Q: What does r2SCAN, with a core hole give for intermetallic Cs₃Pt (space group Pnma) (element: Pt)?
A: The mean Pt 4f7/2 binding energy with a core hole is 70.48 eV and the range of the Pt 4f7/2 binding energies over the sites is 0.00 eV.